Formula	Space group	Method	Remark	net magnetization [μ_B/atom]	experimental value
Ti₅Zn₂Al	P4/mmm	r²SCAN	the magnetic order is undecided	0.00	-
Na₂SO₃ (sodium sulphite)	P3̄	r2SCAN+U+rVV10	-	0.00	-
Nd₅V₂O₁₂	C2/m	r²SCAN	4f moments left out; the magnetic order is undecided	0.00	-
Sc₂SeS₂	C2/m	r²SCAN	-	0.00	-
GaSn₂Bi	I4̄2d	r²SCAN	-	0.00	-
ordered Sc₃.₅In₁.₅N	I4/mmm	r²SCAN	-	0.00	-
NbIn	P4/mmm	r²SCAN	-	0.00	-
HfTeO₅	C2/c	r²SCAN	-	0.00	-
anti-post-perovskite V₃PN	-	r²SCAN	-	0.00	-
Nb4NiGe	P4/mcc	r2SCAN+rVV10	-	0.00	-
α-Ga₄GeO₈	-	HSE06	-	0.00	-
MgCd₂Te₃	Cmc2₁	r²SCAN	-	0.00	-
PtSn₄	Ccce	r2SCAN+rVV10	-	0.00	-
GeAs₄Se₄	P3̄m1	r2SCAN+D4	-	0.00	-
Co (cobalt)	Fm3̄m	r²SCAN	-	1.84	saturation moment per atom 1.7 μB (close-packed cubic)
Nb₅InC₂	Immm	r²SCAN	-	0.00	-
Tb₅Zn₂Sb	I4/mcm	r²SCAN	4f moments left out; the magnetic order is undecided	0.04	-
Ca₅Si₂Sb	I4/mcm	PBEsol	-	0.00	-
Tl₂GeS₃	P1̄	r²SCAN	-	0.00	-
pseudobrookite-type Ga₂TiO₅	-	HSEsol	-	0.00	-
CdSc₈S₄	I4/m	r²SCAN	-	0.00	-
Li₂CoGeO₄	Pc	r2SCAN+U	-	0.00	-
BiCuP₂Te₆	R3̄	r2SCAN+rVV10	-	0.00	-
defect chalcopyrite zinc aluminum selenide	-	r²SCAN	-	0.00	-
CeOs₄B₄	P4₂/n	r²SCAN	-	0.00	-
RuRh₇	Fm3̄m	r²SCAN	-	0.00	-
AgFeCl₅	C2/c	r2SCAN+rVV10	-	0.00	-
Bi4Ge3O12	I-43d	HSE06	-	0.00	-
Sr₂Ga₂O₅	Pbca	r²SCAN	-	0.00	-
ErOBr	P4/nmm	HSE06+D3	4f moments left out	0.00	-
NdBiO₂Br₂	P4mm	r²SCAN	4f moments left out	0.00	-
Sr₂Al₆O₁₁	Pnnm	r2SCAN0	-	0.00	-